Crystal; Space group; Theory; 4d-projected electron count per Y site in the occupied bands; Barycentre of the filled part of the Y 4d band referenced to the Fermi energy [eV]; 3d-projected electron count per Sc site in the occupied bands; Barycentre of the filled part of the Sc 3d band referenced to the Fermi energy [eV]; 4d-projected electron count per Pd site in the occupied bands; Barycentre of the filled part of the Pd 4d band referenced to the Fermi energy [eV]
rhombohedral GaPd4Sc2Y; R-3m; r2SCAN; 2.0; -2.29; 1.7; -2.43; 9.3; -3.54